First-principles data

DFT-PBEsol predicts that the (100) surface of Ru3Ir [Imm2] (6.8 Å film) has a surface energy of 3.8 J m-2. optB86b-vdW predicts that tetragonal Ta-Fe-Rh compound Ta4FeRh(101) [P4/mcc] (7.8 Å film) (remark: doubtful: it includes the strain energy of another functional's geometry) has a surface energy of 2.9 J m-2.